| compound | symmetry | case | method | remark | EA [eV] |
|---|---|---|---|---|---|
| Be2ZnTe3 | Cc | (010) surface, 6.1 Å film | r2SCAN+rVV10 | - | 3.82 |
| Mo₃S₂Se₃Te | Cm | two-dimensional structure, layer count 2 | rev-vdW-DF2 | doubtful | 3.67 |
| Ge2SeTe | - | sheet | hybrid DFT (HSE06) | doubtful: it relaxed to a cell whose proportions differ from the given one's by over 8% | 3.22 |
| TeSe2 | - | S substituting for Se in a sheet, 1 in 24 | hybrid DFT (HSE06) | - | 5.09 |
| BaMgS₂ (001) | Pmmn | thickness t = 9.4 Å | DFT (r2SCAN) | - | 1.88 |
| Cs₃Rb₃Bi₂ | - | (112̄0)-oriented film, approximately 10 Å thick | DFT (r2SCAN) | - | 2.32 |
| PbAt2 | R-3m | sheet, 1 layer | r2SCAN+rVV10 | - | 3.71 |
| MgCu₂Se₂ | - | (112̄0)-oriented film, film thickness ~8 Å, plane indexed on the ordered lattice | HSE12 | - | 3.51 |